Simulation summary

DFT-PBE gives Co2Pd3GeSb in Fd-3m, #227 a net moment of 0.00 μB/atom.
DFT-PBE gives Eu3FeO in Pm-3m (-1% biaxial strain in the (110) plane) a net moment of 4.74 μB/atom.
PBE+U gives Ag2Co2O3 in P2_1/c, #14 a net moment of 0.00 μB/atom.
DFT (LDA) gives Eu2ZrTiO6 in P4/mmm, #123 a net moment of 1.38 μB/atom.
mBJ gives LiNbO3-type manganese titanate ((0001)-plane biaxial strain: +3%, cell clamped out of plane) a net moment of 0.00 μB/atom.
DFT-r2SCAN gives NbCo2Pt in P4/mmm, #123 a net moment of 0.23 μB/atom.
AM05 predicts that RuAg in Cmmm, #65 (remark: doubtful) has a net moment of 0.00 μB/atom.
rVV10 gives KOsCa2O6 in Fm-3m a net moment of 0.05 μB/atom.